First-principles data

Nb6Zn7 in R-3m, (11-20) surface
functional: DFT (r2SCAN)
work function: 4.54 eV

LaBi3Fe4O12 in #6
functional: r2SCAN+U
calculated least direct gap: 2.45 eV
calculated band gap with spin-orbit coupling: 2.20 eV

Li in Im-3m
functional: DFT (r2SCAN)
density: 0.55 g/cm³
cohesive energy: 1.58 eV/atom
states at Fermi level: 0.433 per eV per atom
expt.: density 0.534 g/cm³ (specific gravity), cohesive energy 158 kJ/mol, or 1.64 eV per atom (atomization enthalpy at 0 K)

double perovskite Bi2NiMnO6 in #14, neutral O vacancy, O-rich
functional: r2SCAN+U
formation energy: 2.87 eV

double perovskite Ca2CoWO6
functional: r2SCAN+U
density: 5.97 g/cm³
energy above competing phases: -11 meV/atom

Cu2MnTe2 in #164
functional: DFT (r2SCAN)
net magnetic moment: 0.00 μB per atom

KPdGa2Ge in #20
functional: r2SCAN+rVV10
net magnetic moment: 0.00 μB per atom

linnaeite (Co3S4), (100) slab, slab: large
functional: RPBE
adsorption energy of F by RPBE: 0.748 eV

Hf16Ti16C31S in P4/mmm, no spin
functional: DFT (r2SCAN)
density: 9.03 g/cm³
cohesive energy: 7.47 eV/atom
states at Fermi level: 0.146 per eV per atom

Mg2VO3 in #164
functional: hybrid DFT (HSE06)
volume: 9.5 Å³ per atom

LiSr2Ga7 in #115, (112) slab
functional: DFT (r2SCAN)
surface energy: 0.78 J/m²

YNiAl in #189
functional: r2SCAN, from the Fermi surface
mean plasma frequency: 4.02 eV

La2CrO6 in #15
functional: DFT (r2SCAN)
shear modulus: 37 GPa
Young's modulus: 100 GPa

Bi3InO6 in #36
functional: G0W0@r2SCAN
calculated band gap by G0W0: 3.31 eV

Tm3O4Cl in Cmcm
functional: r2SCAN+rVV10
shear modulus: 36 GPa
Young's modulus: 97 GPa

CdInF5 in #15, (110) slab
functional: DFT (r2SCAN)
surface energy: 0.36 J/m²

Ti5VC4 in #12, neutral C vacancy
functional: r2SCAN with the RPA's correction
energy of a vacancy of the most electronegative element with the RPA's correction: 1.00 eV

Ca2Nb2O7 in Fd-3m
functional: DFT (r2SCAN)
bulk modulus: 155 GPa

Tl3TaSe4 in #217
functional: r2SCAN+rVV10, averaged at 300 K
mean hole mass: 0.83 mₑ

orthorhombic MgSiN2 in #33
functional: the study of doping limits (r2SCAN+rVV10, against HSE06's band edges)
n-type doping limit below the conduction-band bottom: 0.83 eV
p-type doping limit above the valence-band top: 0.63 eV

Y10Sn3Te3 in #189
functional: DFT (r2SCAN)
formation energy: -0.99 eV per atom

Gd2ZrO5 in Cmcm, (100) surface
functional: DFT (r2SCAN)
surface energy: 0.87 J/m²

Ba2ZnN2 in #139
functional: derived from a search for surface states (r2SCAN)
share of the crystal's semilocal gap that the face keeps: 75 %

HfMnSi in #62, (201) slab
functional: DFT (r2SCAN)
work function: 3.94 eV

Hg3CdSe4 in Pmn21
functional: HSE06+D3
volume: 28.1 Å³ per atom

MoP2O7 in #5, neutral Mo vacancy
functional: r2SCAN+U
change of the net moment by a vacancy: 2 μB

ordered CuIn0.875Ga0.125SeS in #5
functional: HSEsol
net magnetic moment: 0.00 μB per atom

Mg2ZnTe3 in #9
functional: an optimally tuned hybrid (PBE-based)
tuned share of exact exchange at short range: 39.9 %
spread of the Wannier function that it's tuned on: 2.82 Å²

Na2GeSe3 in P21/c
functional: r2SCAN+rVV10
volume: 25.9 Å³ per atom

AgAu4Sn in #12, (13-1) slab
functional: RPBE
remark: on (13−1), O next to Sn, H to Au
barrier to splitting gaseous H2O in RPBE: 1.47 eV
transition-state energy for splitting H2O in RPBE: 1.47 eV
energy of H2O's fragments side by side in RPBE: 0.84 eV

Ca4Ti4O11 in #1, (1-11) slab
functional: DFT (r2SCAN)
surface energy: 1.12 J/m²

Ni5B2 in C2/c
functional: DFT-PBEsol
formation energy: -0.32 eV per atom